Formula & Case & Functional & Remark & log10 of the net turnover frequency in s⁻¹ at 150 °C, neglecting competing reactions & log10 of the net turnover frequency in s⁻¹ at 250 °C, neglecting competing reactions & log10 of the net turnover frequency in s⁻¹ at 350 °C, neglecting competing reactions & log10 of the net turnover frequency in s⁻¹ at 450 °C, neglecting competing reactions \\
\hline
a-TiO2 (4.1 OH/nm²) & reaction O-H* + hexyne → O-(hexyne·H)* (hexyne = 3-hexyne), 1.46 nm² cell, gas at 10 Pa & transition-state theory on optB88-vdW//r²SCAN+rVV10 & r2SCAN+rVV10 missed its lab check on sticking probabilities; one patch of a glass that a learned potential made; the product can fall back, so it assumes a further step that takes 1 s; the saddle may be that of another motion & -0.8 & -3.5 & -5.4 & -6.7 \\